First-principles data

Task: estimate the the RPA on formation and cohesion (on r2SCAN's orbitals) result for Zr2TiC2 (C2/m).
Answer: RPA cohesive energy 6.95 eV per atom

Task: estimate the the RPA on formation and cohesion (on r2SCAN's orbitals) result for Pd7SnP2 (I4/mmm).
Answer: RPA cohesive energy 4.01 eV per atom

Task: estimate the the RPA on formation and cohesion (on r2SCAN's orbitals) result for Fe2Co3 (I4/mmm).
Answer: RPA cohesive energy 4.31 eV per atom

Q: What does the RPA on formation and cohesion (on r2SCAN's orbitals) give for Fe5Co4 (I4/mmm)?
A: The RPA cohesive energy is 4.36 eV per atom.

Task: estimate the the RPA on formation and cohesion (on r2SCAN's orbitals) result for In5Sn (Cmmm).
Answer: RPA cohesive energy 2.58 eV per atom

Task: estimate the the RPA on formation and cohesion (on r2SCAN's orbitals) result for NiAs-type TiSb (P63/mmc).
Answer: RPA cohesive energy 4.22 eV per atom

Task: estimate the the RPA on formation and cohesion (on r2SCAN's orbitals) result for Zr2Si (I4/mcm).
Answer: RPA cohesive energy 6.25 eV per atom

Q: What does the RPA on formation and cohesion (on r2SCAN's orbitals) give for Sc8ZrN6 (R-3)?
A: The RPA cohesive energy is 6.04 eV per atom.

Q: What does the RPA on formation and cohesion (on r2SCAN's orbitals) give for CaAg5In (I-4m2)?
A: The RPA cohesive energy is 2.71 eV per atom.

When TiAl (L1_0, P4/mmm) is measured, the cohesive energy is 4.51 eV per atom.
Q: What does the RPA on formation and cohesion (on r2SCAN's orbitals) give for γ-TiAl?
A: The RPA cohesive energy is 4.32 eV per atom.

Task: estimate the the RPA on formation and cohesion (on r2SCAN's orbitals) result for Mn3Ir5 (Cmmm).
Answer: RPA cohesive energy 5.76 eV per atom

Task: estimate the the RPA on formation and cohesion (on r2SCAN's orbitals) result for TiRh3 (Pm-3m).
Answer: RPA cohesive energy 6.01 eV per atom

Task: estimate the the RPA on formation and cohesion (on r2SCAN's orbitals) result for Mn2Co3Si (P-3m1).
Answer: RPA cohesive energy 3.92 eV per atom

Task: estimate the the RPA on formation and cohesion (on r2SCAN's orbitals) result for Hf2Zr2O (P4/mmm).
Answer: RPA cohesive energy 6.54 eV per atom

Task: estimate the the RPA on formation and cohesion (on r2SCAN's orbitals) result for ordered In0.5Ga0.5O (R-3m).
Answer: RPA cohesive energy 4.18 eV per atom

Q: What does the RPA on formation and cohesion (on r2SCAN's orbitals) give for NbSn2 (Fddd)?
A: The RPA cohesive energy is 4.75 eV per atom.